otherwise H-terminated Si(110), band of the umbrella of CH3 bonded to Si (one mode per cell) at the reacting site before the step SiH2CH3* → SiH* + CH4(g) (at two bonded surface atoms (Si-SiH2CH3 and Si-H)), in-plane cell area of 1.3 nm²
functional: rev-vdW-DF2
ν̃_harm: 1234 cm⁻¹

Q³ α-cristobalite SiO2(101) surface (4.9 SiOH nm⁻²), band of the antisymmetric deformation of CH3 bonded to N (mixed with the antisymmetric deformation of CH3 bonded to C; scissor of CH2 bonded to C and N; 7 modes per cell) at the reacting site after the step O-H* + Hf(NEtMe)4 → O-Hf(NEtMe)3* + HNEtMe, in-plane cell area of 1.6 nm²
functional: r²SCAN+rVV10
remark: such values missed their lab check in r2SCAN+rVV10; the product may have lower forms
mean harmonic wavenumber weighted by IR intensity: 1482 cm⁻¹
harmonic wavenumber with deuterium substituted for hydrogen: 1068 cm⁻¹

β-phase Si3N4 (0001) surface with areal densities of 6.0 NH2/nm² and 6.0 NH/nm², band of the C-C stretch of CH bonded to two C and Hf (the higher in wavenumber of 2 such; 2 modes per cell) at the reacting site after the step N-H* + HfCp(NMe2)3 → N-Hf(C5H5)(NMe2)2* + HNMe2, in-plane cell area of 1.5 nm²
functional: rev-vdW-DF2
remark: such values missed their lab check in r2SCAN+rVV10; the product may have lower forms
mean harmonic wavenumber weighted by IR intensity: 1362 cm⁻¹

monoclinic HfO2 (space group P21/c), C on O's site next to Si on Hf's site, charge +4, at a 3-fold site of O, C1 symmetry, local vibrational mode: the 2nd highest of 3, mainly a stretch of O-C
functional: HSE06 at r²SCAN's lattice
remark: its lab check passed, but had no case like this
ν_harm: 1408 cm⁻¹